Calculated properties

1. YZr₁₁ (space group P6/mmm, No. 191), Hf_Y, 1 of 4 replaced: HSE06 DOS within ~0.4 eV of EF 0.878 states/eV per atom
2. YPd6Sb (space group P4/mmm), Pb substituting for Sb, 1 in 4: r2SCAN DOS within ~0.4 eV of EF 0.390 states/eV per atom
3. AgCu₃ (space group P4/mmm, No. 123): r2SCAN+SOC DOS within ~0.4 eV of EF 0.279 states/eV per atom
4. Y2PtZn5 (space group P21/m), neutral Pt-on-Zn antisite (9-fold site), 32-atom cell: SOGGA11 DOS within ~0.4 eV of EF 0.501 states/eV per atom
5. Nb4AlC3 (space group P63/mmc): optB88-vdW DOS within ~0.4 eV of EF 0.319 states/eV per atom
6. HfN₅Ti₅ (space group C2/m, No. 12), Zr_Ti (site 1 of 3), 10% Zr doping: r2SCAN+SOC DOS within ~0.4 eV of EF 0.453 states/eV per atom
7. picotpaulite (Fe₂S₃Tl), V_S⁰ (4-fold site), 24-atom supercell: TASK DOS within ~0.4 eV of EF 0.436 states/eV per atom, spin polarization near the Fermi level 2.82 %, largest single-site spin moment (m_max) 3.391 Bohr magnetons
8. U2PN2 (space group P-3m1), As substituting for P, 1 in 6: HSE06 (remark: doubtful: the cells may be in different spin or electronic states, so their differences needn't come from the stated change) DOS within ~0.4 eV of EF 0.180 states/eV per atom